Formula  Space group  Method  Result
rhombohedral Cm4Zr3TiO14  R-3m, rhombohedral  r2SCAN meta-GGA  enthalpy of formation -3.6 eV/atom
Sc6BiAs2S3  C2/m  r2SCAN meta-GGA  volume 20 Å³ per atom
tetragonal Na2BaTa2O7  I4/mmm, tetragonal  HSE06 hybrid DFT  calculated minimum direct band gap 3.91 eV; bandgap calculated with spin–orbit coupling (SOC) 3.55 eV; calculated smallest same-k valence-to-conduction gap with SOC 3.84 eV
Sn3Sb2Te  Fddd  r²SCAN+rVV10  shortest Sn–Sb distance 3.03 Å; shortest Sn–Te distance 3.14 Å
hexagonal NdZn5  P6/mmm, hexagonal  r2SCAN meta-GGA  CIELAB lightness L* 79; CIELAB red-green coordinate a* 1; b* coordinate in CIELAB colour space -2; CIE 1976 a,b chroma 3
orthorhombic Mn5ON4  Immm, orthorhombic  r2SCAN meta-GGA  density of states at the Fermi level 0.32 per eV per atom
orthorhombic CsRbPd2O4  Amm2, orthorhombic  HSE06 hybrid DFT  largest sphere-integrated Pd moment magnitude 0.40 μ_B; largest sphere-integrated O moment magnitude 0.39 μ_B
orthorhombic Ba2GdInS5  Cmc2_1, orthorhombic  r²SCAN+rVV10  energy above the convex hull 6 meV per atom; cohesive energy per atom 5.01 eV/atom; mass per unit volume 4.89 g/cc
tetragonal Cs2SrV4O12  P4/mmm, tetragonal  r2SCAN meta-GGA  mh (∥ ab) 4.8 m_e; mh* along c 2.4 m_e
orthorhombic Cd2I3Br  Pmm2, orthorhombic  r²SCAN+rVV10  mean Bader effective charge QB of Cd 0.87 e; mean Bader effective charge QB of I -0.40 e; mean Bader effective charge QB of Br -0.53 e
rhombohedral Sr2Mg5Zn12  R-3m, rhombohedral  r2SCAN meta-GGA  CIELAB lightness L* 88; CIELAB red-green coordinate a* 1; b* coordinate in CIELAB colour space 2; CIE 1976 a,b chroma 2
tetragonal Ti3Ag2  I4/mmm, tetragonal  r2SCAN meta-GGA  mean Bader effective charge QB of Ti 0.54 e; mean Bader effective charge QB of Ag -0.81 e